Simulation summary

Q: What does r2SCAN give for O interstitial in an amorphous In-Zn mixed oxide (In:Zn = 1:2 by moles of metal) (site optimized at q = 0 to a peroxide unit, with Zn neighbors 2.04, 2.05 and 2.11 Å from one O and 2.01 and 2.02 Å from the other) (remark: a learned potential made the glass; not checked against measurements, and a related check on crystals missed; one site in one model; in a larger cell the conduction band may take its electrons)?
A: The (0/2-) transition level above the valence band is 0.76 eV.

Q: What does RPBE ΔSCF on r2SCAN+rVV10 geometries give for a Cl atom (bonded to Mo, and to Al of the surface; Cl-Mo 2.46 Å, Cl-surface Al 2.31 Å; one of 2 alike) of intact adsorbed MoOCl4 on clean NiAl(110) (coverage 1.08 × 10¹⁴ cm⁻²) (remark: its lab check passed, but had no case like this; may be in another magnetic state; at best metastable, as a reacted form is lower)?
A: The binding energy Eb of the chlorine 2p3/2 level with respect to the Fermi energy after calibration to one experimental line is 198.71 eV.

Q: What does r2SCAN give for an In atom (bonded to 5 O; to 6 O without the defect; 2.28 Å from the defect) at an O vacancy (charge 0; the missing O was bonded to 3 In and 1 Ga; nearest metals Ga at 1.4 Å, In at 1.8 Å, In at 2.3 Å, In at 2.9 Å and Ga at 3.7 Å) in In-Ga-Zn oxide (amorphous, 3:2:1 metal atomic ratio) (remark: such values missed their lab check, which had only other elements; a learned potential made the glass; the structure isn't a minimum in HSE06)?
A: The nuclear quadrupole interaction constant C_Q(¹¹⁵In) is -212 MHz and the quadrupolar asymmetry is 0.46.

Task: estimate the r2SCAN-D4//ωB97X-D3(BJ) result for the reaction ICl3(g) → ICl2(g) + Cl(g) (remark: not checked against measurements).
Answer: dissociation energy at 0 K 1.60 eV

Task: estimate the B2GP-PLYP-D3(BJ)//ωB97X-D3(BJ) result for the CO⁺ + CuCl + 2e⁻ fragmentation channel of gas-phase CuCl(CO) under electron impact (remark: not checked against measurements).
Answer: thermodynamic threshold (T = 0 K) 15.94 eV

Q: What does DD-PBE0 on HSE06 geometries give for Cu on Si's site in 4H-SiC (space group P63mc) (4H polytype, charge -2, spin 1/2, on the hexagonal site of Si, about Cs symmetry, nucleus: C with 4 Si at 1.88 to 1.91 Å, 4.75 Å from the atom with the most spin, mean of 2 alike)?
A: The ¹³C Fermi contact term a is 9.12 MHz, the axial component b of the carbon-13 hyperfine tensor (A∥ = a + 2b) is 4.29 MHz and the ∫(ρ↑ − ρ↓) dV over the atom's Voronoi cell is 0.036 electrons.

Q: What does r2SCAN give for a Zn atom (bonded to 4 O; 3.96 Å from the defect) at an O vacancy holding two H (charge +2; as one H on metal and a hydroxyl; the missing O was bonded to 1 In and 3 Zn; nearest metals Zn at 1.9 Å, Zn at 2.2 Å, In at 2.3 Å, Zn at 2.8 Å and Zn at 3.1 Å) in amorphous In-Zn-O with In:Zn = 1:5 (remark: such values missed their lab check; a learned potential made the glass)?
A: The ⁶⁷Zn C_Q is 23.4 MHz and the quadrupolar asymmetry is 0.19.

Task: estimate the r2SCAN+rVV10//rev-vdW-DF2 result for the dissociation of adsorbed CH2NH2 into adsorbed CHNH2 and H on the Hf/N-terminated HfN(100) surface (remark: the same calculation in rev-vdW-DF2 missed its lab check; the program warned about an electronic state).
Answer: intrinsic activation energy of the surface step, from the adsorbed reactant 1.68 eV

Task: estimate the r2SCAN+rVV10//rev-vdW-DF2 result for the reaction Rh(CH2CHCHCH2)Cp(g) + 9 NH3(g) → Rh(s) + 9 HCN(g) + 29/2 H2(g) (remark: this method missed its lab check, putting depositions too far uphill).
Answer: ΔE_elec of reaction 20.15 eV, thermodynamic driving force as ΔG of reaction at 200 °C, each gas at 1 bar 8.23 eV, thermodynamic driving force as ΔG of reaction at 300 °C, each gas at 1 bar 6.43 eV and thermodynamic driving force as ΔG of reaction at 400 °C, each gas at 1 bar 4.59 eV

Q: What does r2SCAN give for a carbon–hydrogen defect pair (C_Si–H_i) in α-quartz SiO2 (defect charge of -1) (remark: such values missed their lab check)?
A: The initial-state ΔBE(O 1s) vs. defect-free crystal (single atom at r = 4.1 Å from defect center) is -1.38 eV, the initial-state ΔBE(Si 2p) vs. defect-free crystal (single atom at r = 4.3 Å from defect center) is -0.87 eV, the initial-state O 1s core-level binding-energy shift relative to the perfect crystal (single atom 4.5 Å from the defect center, lower value of the 2 inequivalent sites at that distance) is -1.41 eV, the initial-state chemical shift of the oxygen 1s binding energy, referenced to the perfect lattice, for the atom with the higher value of 2 distinct kinds lying 4.5 Å from the centre of the defect is -0.95 eV and the initial-state ΔBE(Si 2p) vs. defect-free crystal (single atom at r = 5.9 Å from defect center) is -0.88 eV.

Q: What does ωB97M-V/C-PCM//B3LYP-D4 with no outer waters give for the aqueous equilibrium [Sb(OH)3] + C2H4O2 ⇌ [Sb(C2H3O2)(OH)2(H2O)] (ligand, in any protonation state: acetate) (remark: not checked against measurements, and ωB97M-V/SMD's mean absolute error on binding constants is 8.1 log units)?
A: The log Keq at 25 °C is -0.2.

Q: What does r2SCAN give for the N vacancy in beta-Si3N4 (space group P63/m) (defect of charge +1 at the 6h site of N) (remark: a lower structure may have been missed; this charge state may not be the stable one)?
A: The distance from the vacancy site to its 2 nearest Si neighbors is 1.74 Å and the distance of the 3rd closest silicon atom from the vacancy center is 1.81 Å.